Simulation summary

DFT (r2SCAN) predicts that P1 Pt3 Sr1 in P4/nmm, tetragonal has a Drude plasma energy of 3.7 eV, a root-mean-square Fermi velocity of 0.47 ×10⁶ m/s, an Allen–Dynes logarithmically averaged phonon energy of 3.5 meV, a λ-weighted rms phonon frequency √⟨ω²⟩ of 6.3 meV, a λ⟨ω²⟩ of 160 meV² and a phonon energy at which the cumulative electron-phonon coupling λ(ω) reaches half its total of 2.9 meV.
r2SCAN + spin-orbit coupling predicts that holes in CaCuSF in P4/nmm has a thermopower at 300 K for a doping level of 1e+18 cm⁻³ of 670 μV/K, a thermopower at 300 K for a doping level of 1e+19 cm⁻³ of 472 μV/K, a thermopower at 300 K for a doping level of 1e+20 cm⁻³ of 276 μV/K and a thermopower at 300 K for a doping level of 1e+21 cm⁻³ of 91 μV/K.
r2SCAN + spin-orbit coupling gives Cu2SiS3 in Cmc21 a ratio of a-axis electrical conductivity to relaxation time at 900 K without doping of 0.00089 ×10¹⁸ per Ω m s, an undoped electrical conductivity over relaxation time along the b axis at 900 K of 0.00069 ×10¹⁸ per Ω m s and a ratio of c-axis electrical conductivity to relaxation time at 900 K without doping of 0.0011 ×10¹⁸ per Ω m s.
DFT (r2SCAN) gives Cu1 Na1 O2 in C2/m, monoclinic a wavenumber of the most intense infrared band of 603 cm⁻¹, an integrated intensity of the strongest infrared absorption band of 1168 km/mol, a total infrared intensity of 1625 km/mol and a highest polar LO phonon frequency of 723 cm⁻¹.